Pd6Cu2B (Fm-3m), +3% biaxial strain in the (001) plane; PBEsol; DOS within ~0.2 eV of E_F 0.592 states/eV per atom; average in-plane stress (σ_xx + σ_yy)/2 (tensile > 0) 3.218 GPa
Ba₂Ag₂SnSe₄S (#8); r2SCAN; DOS within ~0.2 eV of E_F 0.124 states/eV per atom
Ca₂Ga₆SiGe (#38); SCAN; DOS within ~0.2 eV of E_F 0.236 states/eV per atom
FeCo3Ni2 (Cmmm); AM05; DOS within ~0.2 eV of E_F 1.108 states/eV per atom; degree of spin polarisation around E_F -72.35 %; maximum spin magnetic moment on a single atom 2.618 μB
YC₂ (#12); HSE06; DOS within ~0.2 eV of E_F 0.069 states/eV per atom
fluorite-type PtSn₂, biaxial ε_∥ = +1.5%, (111) plane; PBEsol; DOS within ~0.2 eV of E_F 0.362 states/eV per atom; mean Fermi speed 8.574 10⁵ m/s; strain energy 4.387 meV/atom; average in-plane stress (σ_xx + σ_yy)/2 (tensile > 0) 2.102 GPa
In2Se (P-3m1); WC; DOS within ~0.2 eV of E_F 0.299 states/eV per atom; mean Fermi speed 9.153 10⁵ m/s
Mn₄FePtCo₄ (#99); AM05; DOS within ~0.2 eV of E_F 1.120 states/eV per atom; degree of spin polarisation around E_F 35.92 %; maximum spin magnetic moment on a single atom 2.864 μB